1. InGaZnO4 (amorphous), O atom (bonded to 1 Ga and 3 Zn; 3.30 Å from the defect) at an O vacancy (charge 0; the missing O was bonded to 1 Ga and 2 Zn; nearest metals Ga at 1.5 Å, Zn at 1.5 Å, Zn at 2.2 Å, Ga at 3.2 Å and Ga at 3.6 Å): r²SCAN (remark: not checked against measurements; a learned potential made the glass; with the core hole its sign may differ) initial-state contribution to the O 1s binding energy shift from the average over O atoms in the defect-free film 0.13 eV, defect-induced initial-state shift in the O 1s binding energy of the same atom -0.21 eV